| formula | symmetry | case | measured | theory | calculated Eg [eV] |
|---|---|---|---|---|---|
| GaIn2As3 | P3m1 | - | - | r²SCAN0 | 1.17 |
| wurtzite AlP | P63mc | +2% uniaxial strain along [11-20] | unstrained AlP (F-43m): band gap 2.5 eV (300 K) | GW (G0W0 from PBE) | 2.46 |